Crystal & Space group & System & Functional & Remark & Ionization energy [eV] \\
\hline
Mo₂SSe₃ & P2/m, No. 10 & two-dimensional (2D) nanosheet, 1 layer & DFT (LDA) & doubtful & 5.92 \\